Relaxed structures from a DFT study of one He atom in amorphous Y2O3

They can include metastable forms, forms that only their symmetry keeps from distorting, and reference structures, such as a clean host or a free molecule. Many lattices were held, and may come from another functional. Learned potentials proposed many of the starting structures, and made any amorphous part.

A cell of the film with one added He (1 He, 63 O and 42 Y atoms), relaxed in r2SCAN+rVV10:
106
Lattice="11.5932 -0.1569 -0.0326 -0.1569 11.7112 -0.0933 -0.0327 -0.0933 11.6303" pbc="T T T"
Y 3.552 4.786 0.192
O 8.42 5.632 0.216
O 4.161 0.866 0.367
O 6.291 10.751 0.543
Y 10.025 7.078 0.649
O 3.023 9.298 0.644
O 0.837 0.324 0.736
He 0.692 4.622 0.675
O 5.549 7.795 0.804
O 8.711 8.848 0.973
Y 10.512 1.723 1.107
Y 7.395 3.915 1.217
O 0.176 8.769 1.189
Y 2.449 1.918 1.486
O 2.5 6.451 1.523
O 6.66 1.865 1.876
Y 1.671 10.486 1.928
O 3.577 3.659 2.049
O 10.804 5.843 2.122
O 9.204 3.193 2.228
Y 3.91 8.007 2.209
Y 5.317 0.018 2.378
Y 7.022 8.435 2.393
O 0.476 2.604 2.648
Y 9.987 10.021 2.581
O 9.743 0.499 2.882
Y 0.753 7.265 2.89
O 3.214 0.288 3.025
O 5.29 9.512 3.34
Y 10.765 4.199 3.506
O 0.287 10.902 3.521
O 7.407 6.755 3.649
Y 3.099 4.899 3.688
O 2.264 8.829 3.671
Y 8.001 1.879 3.812
O 8.27 9.541 3.789
O 4.374 6.668 3.898
O 10.765 8.266 3.878
O 6.19 0.505 4.277
Y 11.474 1.035 4.335
O 1.135 5.566 4.317
O 7.394 3.723 4.824
O 10.008 2.579 5.032
Y 6.096 5.539 5.074
Y 9.025 7.473 5.096
Y 6.705 10.37 5.141
O 10.188 5.511 5.206
Y 3.562 0.246 5.348
O 4.269 4.212 5.291
Y 3.845 8.344 5.404
Y 0.487 9.55 5.357
O 1.772 1.714 5.571
O 10.821 11.159 5.941
O 4.763 10.236 6.238
Y 8.941 4.136 6.384
Y 0.469 6.201 6.407
O 1.976 10.773 6.428
O 7.759 6.035 6.476
O 7.928 8.934 6.52
O 5.061 7.065 6.661
O 2.097 7.95 6.664
O 10.793 8.046 6.688
O 7.694 0.023 6.759
Y 3.124 3.229 6.864
O 4.205 1.296 7.095
Y 9.233 10.582 7.333
Y 0.854 0.73 7.446
O 1.928 5.06 7.48
Y 6.917 7.508 7.882
Y 5.829 0.14 8.033
O 10.787 5.181 8.124
O 8.283 3.444 8.444
Y 3.68 6.203 8.373
Y 2.5 9.679 8.35
O 1.709 2.427 8.458
O 10.62 0.354 8.647
O 4.152 4.011 8.618
Y 10.524 7.612 8.838
O 5.817 6.014 9.121
O 1.548 11.526 9.168
O 4.196 10.877 9.272
Y 6.142 3.807 9.363
O 8.538 6.789 9.416
O 9.639 9.554 9.361
Y 0.994 4.165 9.477
Y 9.112 1.592 9.595
O 5.404 1.778 9.556
O 3.434 8.111 9.627
O 0.721 8.971 9.614
O 7.485 0.035 9.656
Y 3.252 1.349 9.832
Y 9.446 4.762 9.91
O 6.557 8.717 9.878
O 2.376 5.712 10.252
Y 11.377 10.821 10.287
O 10.671 2.995 10.517
O 11.19 6.336 10.617
Y 8.06 10.075 10.821
Y 6.722 6.686 10.925
Y 4.72 9.483 10.861
O 7.735 2.766 11.011
Y 1.667 7.622 11.088
O 2.346 2.95 11.159
O 9.677 0.094 11.372
Y 6.306 1.044 11.374
O 5.687 4.634 11.498

A cell of the film with one added He (1 He, 63 O and 42 Y atoms), relaxed in r2SCAN+rVV10:
106
Lattice="11.5932 -0.1569 -0.0326 -0.1569 11.7112 -0.0933 -0.0327 -0.0933 11.6303" pbc="T T T"
Y 3.577 4.801 0.181
O 8.447 5.638 0.186
O 4.176 0.882 0.352
O 6.309 10.759 0.514
Y 10.055 7.073 0.625
O 3.046 9.306 0.618
O 0.868 0.338 0.708
O 5.574 7.802 0.776
O 8.737 8.851 0.941
Y 10.553 1.736 1.065
Y 7.419 3.922 1.18
O 0.199 8.784 1.162
Y 2.468 1.94 1.487
O 2.533 6.456 1.498
O 6.683 1.876 1.835
Y 1.697 10.498 1.899
O 3.618 3.669 2.038
O 10.898 5.805 2.038
O 9.235 3.202 2.177
Y 3.939 8.022 2.184
Y 5.345 0.029 2.351
Y 7.049 8.448 2.361
Y 10.015 10.025 2.541
O 0.509 2.611 2.629
O 9.775 0.503 2.836
Y 0.786 7.267 2.86
O 3.24 0.298 3.005
O 5.317 9.523 3.309
Y 10.799 4.201 3.462
O 0.31 10.905 3.494
O 7.436 6.765 3.612
O 2.289 8.839 3.646
Y 3.121 4.912 3.669
Y 8.035 1.888 3.758
O 10.789 8.258 3.838
O 8.302 9.548 3.76
O 4.397 6.682 3.871
O 6.247 0.509 4.234
Y 11.486 1.035 4.311
O 1.159 5.579 4.296
O 7.402 3.737 4.771
O 10.003 2.582 4.956
Y 6.111 5.554 5.037
Y 9.048 7.48 5.066
Y 6.736 10.38 5.114
O 10.21 5.51 5.172
Y 3.576 0.242 5.319
O 4.285 4.235 5.276
Y 0.505 9.557 5.325
Y 3.866 8.354 5.38
O 1.78 1.716 5.562
O 10.847 11.173 5.918
O 4.787 10.246 6.204
Y 8.934 4.142 6.324
O 7.774 6.041 6.438
Y 0.492 6.207 6.386
O 1.997 10.769 6.411
O 7.952 8.934 6.489
O 5.083 7.075 6.634
O 2.124 7.944 6.648
O 7.722 0.018 6.748
O 10.812 8.066 6.655
Y 3.154 3.227 6.846
O 4.264 1.311 7.024
He 10.982 2.691 7.35
Y 9.263 10.573 7.309
Y 0.887 0.724 7.437
O 1.938 5.05 7.459
Y 6.94 7.512 7.853
Y 5.846 0.148 8.005
O 10.813 5.234 8.11
Y 3.701 6.208 8.339
Y 2.519 9.673 8.331
O 8.314 3.446 8.401
O 1.768 2.413 8.463
O 10.647 0.338 8.633
O 4.183 4.032 8.58
Y 10.547 7.608 8.809
O 5.841 6.022 9.092
O 4.215 10.884 9.248
O 1.57 11.516 9.159
Y 6.165 3.814 9.329
O 9.655 9.552 9.34
O 8.557 6.791 9.386
O 5.402 1.788 9.532
Y 1.033 4.163 9.475
O 7.502 0.048 9.635
Y 9.133 1.591 9.566
O 3.457 8.113 9.604
O 0.742 8.967 9.586
O 6.58 8.725 9.848
Y 3.26 1.334 9.853
Y 9.474 4.77 9.873
O 2.406 5.717 10.231
Y 11.394 10.812 10.269
O 10.701 3.001 10.482
O 11.216 6.347 10.594
Y 4.744 9.484 10.833
Y 8.08 10.083 10.796
Y 6.748 6.691 10.896
O 7.754 2.773 10.969
Y 1.688 7.623 11.065
O 2.339 2.979 11.166
O 9.701 0.101 11.346
Y 6.324 1.054 11.343
O 5.711 4.642 11.466

A cell of the film with one added He (1 He, 63 O and 42 Y atoms), relaxed in r2SCAN+rVV10:
106
Lattice="11.5932 -0.1569 -0.0326 -0.1569 11.7112 -0.0933 -0.0327 -0.0933 11.6303" pbc="T T T"
Y 3.52 4.806 0.216
O 8.392 5.649 0.224
O 4.113 0.888 0.383
O 6.249 10.774 0.531
Y 10.007 7.076 0.643
O 2.993 9.317 0.636
O 0.824 0.35 0.736
O 5.527 7.817 0.799
O 8.686 8.854 0.974
Y 10.52 1.75 1.085
Y 7.365 3.931 1.216
O 0.147 8.792 1.186
Y 2.428 1.952 1.539
O 2.491 6.467 1.537
O 6.622 1.897 1.857
Y 1.651 10.51 1.925
O 3.562 3.689 2.089
O 10.855 5.813 2.06
O 9.195 3.21 2.205
Y 3.894 8.045 2.206
Y 5.327 0.011 2.385
Y 7.008 8.414 2.402
Y 9.964 10.025 2.58
O 0.464 2.614 2.665
O 9.741 0.507 2.865
Y 0.736 7.284 2.883
O 3.211 0.286 3.039
O 5.283 9.518 3.334
Y 10.76 4.212 3.49
O 0.27 10.906 3.529
O 7.409 6.733 3.644
Y 3.08 4.968 3.7
O 2.247 8.847 3.673
Y 8.021 1.891 3.777
O 8.265 9.507 3.798
O 4.388 6.71 3.884
O 10.748 8.261 3.874
He 4.7 2.307 4.074
O 6.365 0.449 4.194
Y 11.44 1.038 4.341
O 1.111 5.599 4.323
O 7.348 3.721 4.826
O 9.983 2.587 5.019
Y 6.077 5.556 5.084
Y 9.008 7.473 5.099
Y 6.698 10.355 5.149
O 10.164 5.507 5.197
Y 3.473 0.228 5.352
O 4.191 4.351 5.37
Y 3.824 8.357 5.406
Y 0.45 9.554 5.364
O 1.726 1.718 5.594
O 10.781 11.166 5.947
O 4.719 10.265 6.209
Y 8.907 4.134 6.375
Y 0.438 6.202 6.413
O 7.739 6.04 6.48
O 7.923 8.926 6.527
O 1.916 10.785 6.462
O 5.05 7.105 6.669
O 2.078 7.955 6.671
O 10.773 8.045 6.691
O 7.65 0.002 6.799
Y 3.093 3.238 6.884
O 4.259 1.349 6.973
Y 9.2 10.583 7.348
Y 0.801 0.747 7.471
O 1.876 5.067 7.512
Y 6.9 7.515 7.888
Y 5.777 0.164 8.025
O 10.74 5.185 8.126
O 8.247 3.443 8.437
Y 3.651 6.213 8.363
Y 2.449 9.678 8.362
O 1.696 2.426 8.492
O 4.113 4.037 8.625
O 10.576 0.359 8.661
Y 10.49 7.612 8.84
O 5.793 6.021 9.118
O 1.496 11.529 9.187
O 4.142 10.893 9.266
Y 6.099 3.816 9.361
O 8.511 6.793 9.428
O 9.602 9.556 9.374
Y 0.965 4.181 9.503
Y 9.066 1.599 9.602
O 5.318 1.792 9.558
O 3.402 8.119 9.628
O 0.683 8.971 9.621
O 7.437 0.06 9.674
Y 3.18 1.337 9.913
Y 9.407 4.762 9.908
O 6.529 8.731 9.875
O 2.356 5.724 10.266
Y 11.334 10.817 10.306
O 10.636 3.001 10.538
O 11.169 6.337 10.608
Y 4.69 9.493 10.848
Y 8.022 10.094 10.833
Y 6.692 6.695 10.926
O 7.686 2.791 10.995
Y 1.64 7.629 11.091
O 2.275 2.984 11.215
O 9.649 0.108 11.379
Y 6.255 1.071 11.371
O 5.653 4.652 11.502

A cell of the film with one added He (1 He, 63 O and 42 Y atoms), relaxed in r2SCAN+rVV10:
106
Lattice="11.6058 -0.071 -0.1153 -0.0698 11.7476 0.0188 -0.1129 0.0181 11.4918" pbc="T T T"
O 7.756 8.784 0.046
O 4.13 9.557 0.015
O 3.98 0.805 0.094
O 5.12 6.993 0.145
Y 9.227 7.054 0.105
O 7.346 2.753 0.346
O 10.017 11.469 0.288
O 1.271 2.328 0.404
O 6.989 11.565 0.376
Y 2.998 7.71 0.501
Y 11.438 9.845 0.886
Y 8.724 1.189 1.158
Y 11.31 3.445 1.372
O 10.228 5.371 1.359
Y 5.09 10.951 1.494
Y 2.113 0.731 1.699
Y 7.983 4.49 1.807
O 1.341 8.452 1.753
Y 3.496 4.342 1.981
O 10.143 8.362 1.982
O 5.753 4.645 2.197
O 7.93 6.792 2.235
Y 5.776 6.993 2.199
O 3.553 6.595 2.317
Y 8.238 9.452 2.301
O 6.014 9.165 2.434
O 9.345 2.861 2.496
O 1.236 4.768 2.583
Y 0.03 6.728 2.697
O 3.324 11.134 2.906
O 0.503 11.159 2.896
O 3.103 2.285 2.962
O 8.895 11.613 3.084
O 0.106 2.376 3.523
O 5.898 11.702 3.486
Y 1.912 9.574 3.73
Y 10.869 0.468 4.14
O 8.009 4.538 4.165
O 3.646 4.585 4.286
O 1.364 7.401 4.32
Y 4.161 0.901 4.5
Y 1.81 3.447 4.457
O 10.467 6.173 4.548
O 5.825 6.666 4.534
Y 8.299 6.739 4.463
O 8.028 8.976 4.508
Y 7.551 0.886 4.574
Y 10.029 3.705 4.557
Y 5.836 4.284 4.554
Y 3.438 6.717 4.574
O 3.756 8.873 4.634
Y 5.755 9.659 4.62
He 10.495 9.705 4.565
O 9.333 1.842 5.322
O 5.86 2.16 5.339
O 2.931 2.124 5.913
O 1.271 9.641 5.92
Y 0.114 7.528 6.061
O 4.479 11.136 6.071
O 0.232 3.737 6.167
O 11.45 0.515 6.299
O 7.72 11.367 6.356
O 5.48 4.685 6.625
O 8.052 6.941 6.635
O 5.941 8.952 6.652
O 3.49 7.088 6.789
Y 8.304 9.061 6.857
Y 3.349 9.295 6.916
Y 5.9 6.748 6.988
Y 1.297 2.055 7.31
O 10.527 8.721 7.352
Y 9.152 1.102 7.492
Y 4.852 2.835 7.457
O 0.752 6.324 7.728
Y 0.222 10.606 7.73
Y 5.921 11.113 7.817
O 9.298 3.185 8.099
Y 11.042 4.487 8.171
O 3.048 3.731 8.367
Y 2.885 5.945 8.534
O 4.547 1.013 8.846
O 1.696 9.364 8.762
O 7.331 9.486 8.812
O 4.472 9.835 8.832
O 1.555 0.543 8.899
O 10.169 11.502 8.865
O 7.517 0.632 9.096
O 5.098 6.586 9.061
O 0.539 2.98 9.223
O 6.196 3.394 9.332
Y 0.047 7.688 9.427
O 10.237 5.856 9.714
Y 8.424 3.686 10.037
Y 2.933 10.945 9.999
Y 2.656 2.583 10.249
Y 5.713 8.553 10.219
O 1.897 6.808 10.311
Y 8.563 10.501 10.279
Y 11.404 0.99 10.359
Y 5.968 1.452 10.52
O 10.384 8.784 10.64
Y 5.527 5.091 10.656
O 9.922 2.49 11.209
O 7.643 5.439 11.152
O 3.685 4.121 11.303
O 1.164 11.256 11.471

A cell of the film with one added He (1 He, 63 O and 42 Y atoms), relaxed in r2SCAN+rVV10:
106
Lattice="11.6058 -0.071 -0.1153 -0.0698 11.7476 0.0188 -0.1129 0.0181 11.4918" pbc="T T T"
O 7.76 8.772 0.035
O 4.131 9.555 0.011
O 3.98 0.803 0.096
O 5.125 6.991 0.141
Y 9.231 7.043 0.098
O 10.017 11.457 0.293
O 1.271 2.321 0.406
O 7.341 2.732 0.354
O 6.99 11.548 0.381
Y 3.003 7.705 0.496
Y 11.441 9.835 0.882
Y 8.726 1.179 1.164
Y 11.311 3.435 1.378
O 10.235 5.363 1.355
Y 5.088 10.945 1.496
Y 2.11 0.726 1.702
O 1.344 8.443 1.748
Y 7.983 4.484 1.806
Y 3.501 4.337 1.989
O 10.145 8.352 1.978
O 5.755 4.642 2.202
O 7.931 6.781 2.221
Y 5.78 6.992 2.196
O 3.556 6.591 2.315
Y 8.251 9.464 2.292
O 6.026 9.163 2.433
O 9.347 2.859 2.497
O 1.237 4.758 2.589
Y 0.034 6.72 2.692
O 0.495 11.147 2.895
O 3.32 11.131 2.906
O 3.101 2.281 2.964
O 8.893 11.617 3.086
O 0.107 2.356 3.53
O 5.895 11.701 3.486
Y 1.903 9.568 3.722
Y 10.868 0.445 4.151
O 8.015 4.544 4.167
O 3.649 4.583 4.298
O 1.364 7.396 4.32
Y 8.314 6.751 4.441
Y 4.159 0.902 4.5
Y 1.808 3.443 4.46
O 10.472 6.162 4.536
O 5.827 6.676 4.53
O 8.066 9.001 4.494
Y 7.549 0.887 4.575
Y 10.03 3.699 4.557
Y 5.844 4.289 4.562
Y 3.437 6.718 4.57
O 3.751 8.876 4.632
Y 5.753 9.662 4.613
O 9.33 1.84 5.325
O 5.857 2.162 5.337
O 2.929 2.122 5.918
O 1.236 9.651 5.895
Y 0.093 7.533 6.048
O 4.473 11.135 6.069
O 0.232 3.737 6.172
O 11.441 0.526 6.311
O 7.715 11.376 6.358
O 5.515 4.685 6.638
O 8.062 6.976 6.593
O 5.95 8.965 6.641
O 3.507 7.096 6.784
Y 8.315 9.084 6.838
Y 3.341 9.302 6.909
Y 5.906 6.766 6.972
Y 1.296 2.059 7.316
O 10.526 8.727 7.355
Y 9.156 1.102 7.492
Y 4.853 2.836 7.461
O 0.754 6.332 7.715
Y 0.216 10.611 7.725
Y 5.921 11.112 7.814
O 9.313 3.176 8.114
Y 11.05 4.491 8.184
O 3.054 3.74 8.368
He 7.735 5.393 8.44
Y 2.89 5.955 8.524
O 1.704 9.372 8.737
O 4.542 1.001 8.844
O 7.332 9.487 8.804
O 4.472 9.829 8.823
O 1.55 0.544 8.903
O 10.168 11.498 8.867
O 7.52 0.637 9.101
O 5.112 6.586 9.054
O 0.55 2.987 9.234
O 6.174 3.37 9.348
Y 0.05 7.697 9.417
O 10.255 5.877 9.712
Y 8.41 3.642 10.049
Y 2.935 10.947 9.992
Y 5.716 8.552 10.213
Y 2.656 2.592 10.254
O 1.906 6.821 10.297
Y 8.567 10.491 10.276
Y 11.407 0.983 10.361
Y 5.958 1.434 10.527
O 10.385 8.786 10.636
Y 5.525 5.09 10.654
O 9.924 2.477 11.218
O 7.649 5.414 11.154
O 3.677 4.134 11.309
O 1.166 11.249 11.47

A cell of the film with one added He (1 He, 63 O and 42 Y atoms), relaxed in r2SCAN+rVV10:
106
Lattice="11.6058 -0.071 -0.1153 -0.0698 11.7476 0.0188 -0.1129 0.0181 11.4918" pbc="T T T"
O 4.132 9.55 0.02
O 3.981 0.786 0.101
O 5.113 6.982 0.132
Y 9.215 7.067 0.128
O 7.746 8.795 0.057
O 7.364 2.773 0.339
O 10.008 11.459 0.298
O 1.283 2.329 0.409
O 6.987 11.586 0.379
Y 2.993 7.703 0.492
Y 11.436 9.84 0.881
Y 8.728 1.197 1.164
Y 11.319 3.44 1.381
O 10.229 5.368 1.359
Y 5.093 10.959 1.492
Y 2.113 0.731 1.703
O 1.339 8.449 1.746
Y 7.979 4.497 1.816
Y 3.502 4.345 1.975
O 10.144 8.365 1.993
O 5.755 4.655 2.216
O 7.934 6.8 2.234
Y 5.781 7.009 2.184
O 3.556 6.606 2.311
Y 8.255 9.479 2.318
O 6.031 9.179 2.445
O 9.344 2.867 2.505
O 1.236 4.768 2.583
Y 0.033 6.726 2.695
O 3.324 11.139 2.911
O 0.493 11.152 2.9
O 3.103 2.288 2.963
O 8.892 11.63 3.095
O 5.969 -0.026 3.469
O 0.106 2.362 3.533
Y 1.903 9.573 3.723
Y 10.867 0.449 4.157
O 8.007 4.554 4.157
O 3.636 4.596 4.264
O 1.367 7.4 4.318
Y 4.164 0.915 4.496
Y 1.811 3.451 4.458
Y 10.032 3.705 4.549
Y 5.823 4.312 4.549
O 10.471 6.162 4.546
O 5.829 6.693 4.522
Y 8.309 6.753 4.453
O 8.069 8.999 4.516
Y 7.55 0.909 4.582
Y 3.443 6.728 4.571
O 3.751 8.89 4.635
Y 5.753 9.677 4.621
O 9.328 1.859 5.344
O 5.862 2.192 5.346
O 2.931 2.128 5.915
O 1.235 9.65 5.905
Y 0.107 7.528 6.056
O 4.472 11.154 6.073
O 0.238 3.722 6.173
O 11.426 0.503 6.32
O 7.704 11.372 6.352
O 5.349 4.739 6.602
O 8.038 6.946 6.623
O 5.94 8.971 6.648
He 7.854 4.225 6.725
O 3.477 7.126 6.781
Y 8.309 9.066 6.857
Y 3.332 9.317 6.911
Y 5.886 6.777 6.975
Y 1.299 2.025 7.308
O 10.519 8.7 7.363
Y 9.159 1.077 7.504
Y 4.846 2.857 7.452
O 0.754 6.319 7.72
Y 0.207 10.588 7.745
Y 5.917 11.116 7.818
O 9.397 3.102 8.195
Y 11.092 4.455 8.183
O 3.059 3.748 8.384
Y 2.895 5.955 8.512
O 1.688 9.34 8.763
O 7.326 9.478 8.813
O 4.463 9.843 8.83
O 1.547 0.506 8.888
O 4.528 1.049 8.863
O 10.162 11.477 8.882
O 5.101 6.602 9.049
O 7.503 0.605 9.099
O 0.59 2.955 9.236
O 6.253 3.411 9.294
Y 0.039 7.659 9.43
O 10.226 5.806 9.711
Y 2.927 10.938 10.009
Y 8.482 3.722 10.066
Y 2.679 2.567 10.248
Y 5.708 8.554 10.216
O 1.895 6.778 10.308
Y 8.543 10.507 10.288
Y 11.406 0.991 10.36
Y 5.983 1.475 10.513
Y 5.542 5.09 10.626
O 10.385 8.761 10.647
O 9.942 2.483 11.236
O 7.635 5.463 11.164
O 3.75 4.065 11.313
O 1.157 11.258 11.473

A cell of the film with one added He (1 He, 63 O and 42 Y atoms), relaxed in r2SCAN+rVV10:
106
Lattice="11.6058 -0.071 -0.1153 -0.0698 11.7476 0.0188 -0.1129 0.0181 11.4918" pbc="T T T"
O 7.775 8.77 0.014
O 4.148 9.56 -0.015
O 3.989 0.812 0.067
O 5.141 6.997 0.124
Y 9.248 7.04 0.061
O 7.343 2.733 0.331
O 6.998 11.55 0.346
O 10.031 11.461 0.268
O 1.27 2.301 0.385
Y 3.019 7.714 0.472
Y 11.453 9.833 0.855
Y 8.729 1.173 1.137
O 10.234 5.354 1.337
Y 11.311 3.42 1.363
Y 5.107 10.941 1.473
Y 2.123 0.714 1.673
O 1.353 8.435 1.722
Y 7.996 4.483 1.782
O 10.162 8.34 1.943
Y 3.505 4.338 1.965
O 5.761 4.64 2.168
O 7.942 6.783 2.214
Y 5.79 6.988 2.18
O 3.564 6.589 2.294
Y 8.268 9.436 2.28
O 6.04 9.16 2.416
O 9.347 2.848 2.475
O 1.238 4.748 2.57
Y 0.037 6.712 2.673
O 3.109 2.274 2.937
O 0.508 11.14 2.868
O 3.335 11.122 2.879
O 8.902 11.602 3.061
O 0.108 2.349 3.51
O 5.904 11.698 3.464
Y 1.918 9.558 3.694
Y 10.879 0.433 4.127
O 8.017 4.529 4.144
O 3.653 4.577 4.265
O 1.376 7.387 4.295
Y 1.814 3.434 4.433
Y 8.313 6.73 4.44
Y 4.167 0.894 4.476
Y 7.56 0.882 4.548
Y 10.038 3.689 4.536
Y 5.845 4.278 4.534
O 10.475 6.162 4.518
O 5.84 6.663 4.512
O 8.082 8.977 4.487
Y 3.449 6.71 4.554
O 3.765 8.868 4.609
Y 5.766 9.654 4.597
O 9.34 1.831 5.299
O 5.866 2.155 5.315
O 2.94 2.118 5.893
O 1.242 9.651 5.861
Y 0.104 7.536 6.02
O 4.489 11.126 6.044
O 0.237 3.744 6.143
O 11.459 0.538 6.284
O 7.729 11.368 6.332
O 5.483 4.68 6.603
O 8.072 6.938 6.612
O 5.966 8.946 6.621
O 3.512 7.093 6.766
Y 8.323 9.063 6.827
Y 3.351 9.297 6.888
Y 5.917 6.745 6.966
Y 1.306 2.078 7.298
O 10.539 8.733 7.328
Y 4.854 2.826 7.434
Y 9.161 1.106 7.467
O 0.762 6.335 7.688
Y 0.225 10.624 7.69
Y 5.935 11.108 7.791
O 9.294 3.195 8.071
Y 11.032 4.508 8.14
O 3.048 3.721 8.341
Y 2.897 5.947 8.501
O 1.719 9.397 8.693
O 4.562 0.988 8.813
O 7.343 9.492 8.785
O 4.486 9.822 8.798
O 10.178 11.502 8.838
O 1.564 0.567 8.889
O 5.117 6.577 9.039
O 7.533 0.647 9.073
O 0.533 3.005 9.204
O 6.177 3.382 9.321
Y 0.063 7.718 9.38
O 10.268 5.901 9.681
Y 8.406 3.643 10.015
Y 2.948 10.95 9.961
Y 2.652 2.59 10.234
O 1.934 6.872 10.249
Y 5.73 8.551 10.19
Y 11.412 0.984 10.337
Y 8.582 10.491 10.255
Y 5.968 1.433 10.498
Y 5.529 5.09 10.642
O 10.393 8.796 10.605
O 7.66 5.416 11.119
O 9.924 2.479 11.19
O 3.654 4.161 11.275
He 0.68 4.872 11.255
O 1.181 11.237 11.441

A cell of the film with one added He (1 He, 63 O and 42 Y atoms), relaxed in r2SCAN+rVV10:
106
Lattice="11.6058 -0.071 -0.1153 -0.0698 11.7476 0.0188 -0.1129 0.0181 11.4918" pbc="T T T"
O 4.204 3.652 0.01
O 5.016 6.887 0.102
O 7.686 8.804 0.089
O 4.101 9.508 0.053
O 3.945 0.677 0.155
Y 9.136 7.07 0.169
O 10.003 11.461 0.282
O 1.31 2.343 0.375
O 7.422 2.781 0.352
O 6.968 11.612 0.425
Y 2.946 7.693 0.542
Y 11.399 9.827 0.892
Y 8.752 1.212 1.155
O 10.217 5.37 1.335
Y 11.338 3.449 1.368
Y 5.052 10.949 1.521
Y 2.092 0.741 1.723
Y 7.957 4.482 1.812
O 1.301 8.452 1.788
Y 3.576 4.3 2.004
O 10.101 8.372 2.017
Y 5.776 6.981 2.137
O 7.926 6.784 2.233
O 5.782 4.651 2.312
O 3.553 6.581 2.322
Y 8.218 9.502 2.334
O 9.37 2.874 2.501
O 6.002 9.153 2.455
O 1.232 4.77 2.6
Y 0.008 6.721 2.708
O 0.452 11.135 2.898
O 3.091 2.283 3.006
O 3.282 11.151 2.953
O 8.853 11.639 3.083
O 0.136 2.324 3.517
O 5.856 11.705 3.527
Y 1.862 9.579 3.748
Y 10.822 0.436 4.132
O 8.021 4.552 4.183
O 3.66 4.59 4.289
O 1.352 7.387 4.335
Y 1.802 3.466 4.456
Y 10.016 3.691 4.548
O 5.821 6.726 4.518
Y 8.297 6.762 4.454
O 8.055 9.016 4.522
Y 4.142 0.933 4.553
Y 7.52 0.907 4.588
Y 5.852 4.313 4.587
O 10.461 6.154 4.554
Y 3.447 6.74 4.552
O 3.718 8.911 4.646
Y 5.725 9.667 4.621
O 9.31 1.841 5.341
O 5.855 2.186 5.382
O 1.2 9.629 5.938
O 2.916 2.191 6.004
Y 0.087 7.517 6.068
O 4.41 11.177 6.123
O 0.201 3.651 6.159
O 11.341 0.377 6.3
O 7.664 11.38 6.364
He 2.507 4.783 6.538
O 5.524 4.747 6.644
O 8.034 6.979 6.615
O 5.929 9.021 6.659
O 3.496 7.159 6.759
Y 8.291 9.085 6.865
Y 3.303 9.338 6.919
Y 5.883 6.822 6.963
Y 1.199 1.86 7.228
O 10.479 8.643 7.406
Y 9.096 1.068 7.518
Y 4.943 2.93 7.546
O 0.73 6.304 7.732
Y 0.157 10.505 7.796
Y 5.893 11.111 7.838
Y 11.123 4.405 8.132
O 9.403 3.095 8.168
Y 2.873 6.162 8.58
O 3.539 4.116 8.821
O 1.667 9.229 8.783
O 7.299 9.472 8.83
O 1.484 0.402 8.863
O 4.431 9.883 8.863
O 10.112 11.479 8.893
O 4.399 1.205 8.974
O 5.094 6.736 9.021
O 7.422 0.584 9.121
O 0.774 2.969 9.101
O 6.397 3.38 9.274
Y -0.061 7.585 9.464
O 10.173 5.713 9.69
Y 8.524 3.8 10.06
Y 2.885 10.912 10.064
Y 2.777 2.552 10.23
Y 5.671 8.546 10.244
Y 8.481 10.528 10.307
Y 11.421 0.979 10.356
O 1.795 6.74 10.412
Y 5.446 5.036 10.458
Y 5.952 1.536 10.605
O 10.329 8.729 10.669
O 9.988 2.494 11.203
O 7.536 5.487 11.153
O 1.119 11.253 11.491
